r2SCAN meta-GGA predicts that hexagonal GaN [P63mc, #186] (wurtzite structure, under a constant hydrostatic pressure of 8 GPa, in tension along [2-1-10], other stresses relaxed, stress and strain counted from the hydrostatic state) has a Ga-N bond length (most elongated bond of this type) under a tensile strain of 12.5% of 2.001 Å, a Ga-N bond length (most elongated bond of this type) under a tensile strain of 15% of 2.019 Å, a Ga-N bond length (most elongated bond of this type) under a tensile strain of 17.5% of 2.038 Å, a Ga-N bond length (most elongated bond of this type) under a tensile strain of 20% of 2.056 Å, a Ga-N bond length (most elongated bond of this type) under a tensile strain of 22.5% of 2.072 Å and a Ga-N bond length (most elongated bond of this type) under a tensile strain of 23.8% of 2.077 Å.